r²SCAN predicts that BaSr4Ni (space group C2/c, no. 15) has a magnetic moment of 0.0 μB per atom.

r²SCAN predicts that CrFeCo6 (space group P-6m2, no. 187) has a magnetic moment of 1.1 μB per atom.